Q: What does r2SCAN give for cubic BAs?
A: The formation energy is -0.10 eV/atom.

Task: estimate the r2SCAN result for cubic Li7BiO2 (Fd-3m, cubic).
Answer: formation energy -1.29 eV/atom

Task: estimate the r2SCAN+rVV10 result for monoclinic Lu3SbSe6 (C2/c, monoclinic).
Answer: formation energy -1.62 eV/atom

Task: estimate the PBE result for B19 WIr.
Answer: formation energy -0.30 eV/atom

Q: What does r2SCAN give for jadeite-type NaAlGe2O6 (C2/c, monoclinic)?
A: The formation energy is -2.25 eV/atom.

Q: What does r2SCAN give for orthorhombic TlTeF5 (Pbcm, orthorhombic)?
A: The formation energy is -2.22 eV/atom.

Task: estimate the r2SCAN result for monoclinic Cu2SiS3.
Answer: formation energy -0.55 eV/atom

Task: estimate the r2SCAN result for trigonal Ru2Os2Ir3 (P-3m1, trigonal).
Answer: formation energy -0.02 eV/atom